Calculated properties

## C10H8N2S (P-1), at 3 GPa
TM results
average electron effective mass: 2.40 m_e

## Pb4STe3 (No. 166), biaxially strained by +3% in the (0001) plane, cell otherwise fixed
DFT (PBEsol) results
average electron effective mass: 0.28 m_e

## RbMgSb (P4/nmm)
DFT (PBEsol) results
average electron effective mass: 0.28 m_e

## CaNaAuGeS4 (C2), -1.5% biaxial strain in the (010) plane
GLLB-SC results
average electron effective mass: 0.63 m_e

## Rb2LiAuH6 (No. 139)
PBEsol+D3 results
average electron effective mass: 0.88 m_e

## α-AgGaO2
hybrid DFT (HSE06) results
average electron effective mass: 0.35 m_e

## Zr3Pt2NiGe3 (No. 156), +1% (11-20) biaxial strain
DFT (PBEsol) results
remark: doubtful
average electron effective mass: 1.15 m_e

## C2H5N11O2 (No. 2), pressurized to 1.5 GPa
rVV10 results
remark: doubtful
average electron effective mass: 8.93 m_e

## C28H12F4N4O2S2 (No. 2), pressurized to 3 GPa
r²SCAN+D3(BJ)-ATM results
remark: doubtful
average electron effective mass: 1.33 m_e

## Hf2RuPdP2 (No. 40)
r²SCAN-L results
average electron effective mass: 0.41 m_e

## C4H7I2NS2 (Cc), at 5 GPa
rVV10 results
remark: doubtful
average electron effective mass: 4.43 m_e

## W3CrO12 (No. 8)
DFT (r2SCAN) results
remark: doubtful
average electron effective mass: 0.93 m_e